With r2SCAN+D4, we obtain for Y2Cu2O3HSeS (P-3m1) a density of 5.12 g/cm³ and a states at Fermi level of 0.269 per eV per atom.
With r2SCAN+rVV10, we obtain for InAlTeO6 (P-31c) a density of 6.15 g/cm³, an energy above competing phases of 13 meV/atom and a cohesive energy of 4.93 eV/atom.
With r2SCAN, we obtain for Al12O17 (P63/mmc) a density of 3.20 g/cm³, an energy above competing phases of 127 meV/atom and a cohesive energy of 6.26 eV/atom.
Calculations on Y2SrTe4 (P2/m) with r2SCAN+rVV10 yield a density of 5.06 g/cm³, an energy above competing phases of 17 meV/atom and a cohesive energy of 4.72 eV/atom.